DFT results

gaseous SiCl(OH)2 (name: chlorodihydroxosilicon) was studied in ωB97M-V//ωB97X-D3(BJ) (remark: not checked against measurements), where its vertical ionization energy equals 8.48 eV, its adiabatic IE equals 7.02 eV, its E(neutral) − E(anion) with both at the neutral equilibrium geometry equals 1.13 eV, its EA_adiab equals 2.16 eV and its VDE (anion) equals 3.31 eV.
Within HSE06 on r2SCAN+rVV10 geometries, layered hexagonal (held flat) GaN with Dy on 8.33% of the cation sites (stress-free, one quasi-random Ga44Dy4N48 cell) (remark: this method missed its lab check; 4f levels left out) is found to have a calculated energy gap (counting any defect levels) of 2.5 eV.
Within HSE06, gallium-site potassium in beta-gallium oxide (Wyckoff position 4i, 6-fold coordinated by O, average bond length 2.00 Å) (remark: a lower state may be missing) is found to have a zero-phonon line (ZPL) for electron capture at q = -1 of 2.61 eV, a structural relaxation energy after a defect of charge -1 captures an electron of 1.23 eV, an average phonon energy ⟨ħω⟩ for electron trapping at a defect of charge -1 of 56 meV, a lower-bound estimate of the Huang–Rhys parameter S for electron trapping in charge state -1 of 21.9, a classical barrier for electron capture by multiphonon emission at a center of charge -1 of 0.39 eV and an emission peak energy for radiative electron capture in charge state -1 of 1.38 eV.
Within RPBE//rev-vdW-DF2, the reaction Ru(EtCp)* + H* → Ru* + EtCpH* on Ru(10-11) (EtCpH: 1-ethylcyclopentadiene) (remark: this method puts whole depositions too far uphill) is found to have a ΔE_rxn (species adsorbed separately) of 1.21 eV.
Within optB88-vdW//rev-vdW-DF2, the surface step MoF* + H* → Mo* + HF* on the Mo(111) surface (remark: the same calculation in rev-vdW-DF2 missed its lab check; the saddle is only one stage's, and another may be higher; DFT didn't follow the whole path) is found to have an activation energy relative to the separately adsorbed reactants of 2.02 eV.
Within r2SCAN, an ordered substitutional alloy with Sc occupying 1/2 of the Ga sites in gallium nitride (GaN) [P63mc, No. 186] (wurtzite, charge-neutral GaScN2 supercell, space group P3m1, Sc occupying entire (0001) planes) is found to have an average lattice parameter a referred to the host unit cell of 3.367 Å, an average lattice parameter c referred to the host unit cell of 5.256 Å and a volume change per Sc atom relative to the pure host of 5.9 Å³.
Within LDA on r2SCAN+rVV10 geometries, the Ag(111)/Pca2_1-Hf0.5Zr0.5O2(111)/Ag(111) junction in short circuit (film thickness 6 cation planes, chemically ordered alloy, face-centered cubic silver strained in-plane to match the film, atomically sharp interfaces, single-domain state, P measured from cubic fluorite) (remark: the same calculation in r2SCAN+rVV10 missed its lab check; the electrode is strained by up to 6.6%; an electrode reconstructed; includes any change in the interface's bonding) is found to have an n-type Schottky barrier for P away from the electrode relative to P toward it of 0.65 eV.
monoclinic (P21/c) ZrO2 with Ga on 12.5% of the cation sites and F on 6.25% of the anion sites (stress-free, one quasi-random Zr28Ga4O60F4 cell) was studied in LDA (remark: not checked against measurements), where its smallest pseudocubic lattice constant equals 5.076 Å, its second-longest pseudocubic lattice parameter equals 5.108 Å and its longest pseudocubic lattice parameter equals 5.289 Å.